DFT results

Crystal  Symmetry  System  Functional  Remark  Result
CdH₂O₂  -  P substitutional on O in a sheet, 12.5% P doping  RPBE  doubtful  net spin magnetic moment per cell 1 μB; largest local spin magnetic moment μ_spin 0.265 μB
HgPt₃  Pm3̄m  (111) surface plane, 4.6 Å slab  r2SCAN meta-GGA  -  surface energy γ 1.21 J/m^2